Q: What does HSE06 on r²SCAN geometries give for an O atom (bonded to 2 In and 2 Zn at 1.97 to 2.18 Å) in low-density non-crystalline InGaZnO4 (mass density 5.53 g/cm³) (quenched sample no. 2, free of defects) (remark: such values missed their lab check; a learned potential made the glass; the sign means little, as η is near 1)?
A: The quadrupole coupling C_Q of ¹⁷O is -2.89 MHz.

Task: estimate the LAK on r²SCAN geometries result for an O atom (bonded to 1 In, 2 Ga and 1 Zn; to 2 Ga and 1 Zn without the defect; 3.06 Å from the defect) at an O vacancy (charge 0; the missing O was bonded to 2 In and 1 Ga; nearest metals Ga at 1.6 Å, In at 1.9 Å, In at 2.6 Å, In at 3.5 Å and In at 3.7 Å) in a-InGaZnO (In:Ga:Zn = 3:1:1) (remark: such values missed their lab check; a learned potential made the glass; it may ionize in a larger cell; the sign means little, as η is near 1).
Answer: quadrupole coupling C_Q of ¹⁷O 2.78 MHz